Simulation summary

Compound & Symmetry & Case & Theory & Result \\
\hline
Ir & Fm-3m & Mn_Ir-H_i pair, supercell of 108 sites, pair distance 1.98 Å, 4 shared host neighbours, H with 5 neighbouring Ir & r2SCAN meta-GGA & relaxation volume change ΔV_rel on pairing -0.2 Å^3; greatest distance moved by a host atom 0.05 Å; q_Bader(Mn) 0.99 e; closest Mn-Ir contact 2.68 Å; displacement of Mn from the ideal lattice site 0.06 Å; q_Bader(H) -0.04 e \\
Ru & P63/mmc & Mo_Ru-N_i pair, supercell of 96 sites, pair distance 3.63 Å, 2 shared host neighbours, N with 6 neighbouring Ru & r2SCAN meta-GGA & relaxation volume change ΔV_rel on pairing -0.1 Å^3; greatest distance moved by a host atom 0.14 Å; q_Bader(Mo) 0.82 e; closest Mo-Ru contact 2.63 Å; displacement of Mo from the ideal lattice site 0.02 Å; q_Bader(N) -1.09 e \\
NiAl intermetallic & Pm-3m & Cl_Ni–O_Ni pair (with O off-center), CsCl prototype, 108-site cell, d_pair = 3.03 Å, d_sites = 2.86 Å, no host atom neighboring both defects, O adjacent to 4 Al + 1 Ni & r2SCAN meta-GGA & relaxation volume change ΔV_rel on pairing 1.7 Å^3; greatest distance moved by a host atom 0.24 Å; q_Bader(Cl) -1.21 e; closest Cl-Al contact 2.31 Å; displacement of Cl from the ideal lattice site 0.94 Å; q_Bader(O) -1.70 e \\
Cu & Fm-3m & substitutional Co-Cl pair (both on Cu sites), supercell of 108 sites, pair distance 4.39 Å, ideal sites 4.37 Å apart, 2 shared host neighbours & r2SCAN meta-GGA & relaxation volume change ΔV_rel on pairing -0.1 Å^3; greatest distance moved by a host atom 0.09 Å; q_Bader(Co) 0.20 e; closest Co-Cu contact 2.50 Å; displacement of Co from the ideal lattice site 0.01 Å; q_Bader(Cl) -0.61 e \\